First-principles data

At the r2SCAN+rVV10 level, B2BaS4 in R-3c shows an electrons per atom (filled shells, Ba 5p) of 6.0, a band centre from the valence band top (filled shells, Ba 5p) of -11.74 eV, an electrons per atom (filled shells, B 2p) of 2.3, an electrons per atom (filled shells, S 3p) of 4.6 and a band centre from the valence band top (filled shells, S 3p) of -2.10 eV.